Q: What does r2SCAN give for a (001) film of W (about 14 Å thick)?
A: The electron work function is 4.09 eV.